hybrid DFT (HSE06) run on Ge2SnTiO6 (space group P4/mmm) finished: calculated direct band gap = 3.152 eV
PET-MAD-S 1.6 (machine-learned potential) run on Al3S4 (space group Fd-3m) finished: cell volume per atom = 18.2 Å3/atom